At the r2SCAN meta-GGA level, CaRhPd2In4 in R-3m shows a resistivity × MFP, worst axis of 28.2 ×10⁻¹⁶ Ω m².